Calculated properties

HSE06 on r2SCAN geometries gives an In atom (bonded to 5 O at 2.05 to 2.23 Å) in amorphous InGaZnO4 of low density (5.24 g/cm³) (defect-free, quenched sample 1) (remark: such values missed their lab check, which had only other elements; a learned potential made the glass) a quadrupole coupling constant C_Q of ¹¹⁵In of 214 MHz.